{"compound": "YNi4Zn", "space_group": "P6222", "method": "r2SCAN meta-GGA", "formation energy [eV atom⁻¹]": -0.4}
{"compound": "monoclinic In23SnGeBi23", "space_group": "#6", "method": "r2SCAN+rVV10", "formation energy [eV atom⁻¹]": 0.0}
{"compound": "triclinic AlPt6Sr4LiF36", "space_group": "#1", "method": "r2SCAN meta-GGA", "formation energy [eV atom⁻¹]": -2.5}
{"compound": "orthorhombic Ce2Sr2O5", "space_group": "#63", "method": "r2SCAN meta-GGA", "formation energy [eV atom⁻¹]": -3.3}
{"compound": "Cs2Hf4Ti3C14Te6Se6", "space_group": "P3", "method": "r2SCAN+rVV10", "formation energy [eV atom⁻¹]": -0.7}
{"compound": "orthorhombic Mo8Ta3N18", "space_group": "#38", "method": "r2SCAN meta-GGA", "formation energy [eV atom⁻¹]": -0.7}
{"compound": "Li31MnO8SeCl15", "space_group": "Pm", "method": "r2SCAN meta-GGA", "formation energy [eV atom⁻¹]": -2.0}
{"compound": "orthorhombic gadolinium chromite", "method": "BEEF-vdW", "formation energy [eV atom⁻¹]": -2.8}
{"compound": "smirnite (Bi2O5Te)", "method": "r2SCAN+rVV10", "formation energy [eV atom⁻¹]": -1.3}
{"compound": "Ca3Sc4O9", "space_group": "R3", "method": "r2SCAN meta-GGA", "formation energy [eV atom⁻¹]": -3.6}
{"compound": "cubic Au7Ni", "space_group": "#225", "method": "r2SCAN meta-GGA", "formation energy [eV atom⁻¹]": 0.1}
{"compound": "orthorhombic MoVRbO6", "space_group": "#62", "method": "r2SCAN meta-GGA", "formation energy [eV atom⁻¹]": -2.3}